First-principles data

| compound | space group | theory | remark | lattice constant a [Å] | c lattice constant [Å] |
|---|---|---|---|---|---|
| CO2 | R-3c | r2SCAN+D3(BJ) | doubtful | 9.784 | 12.09 |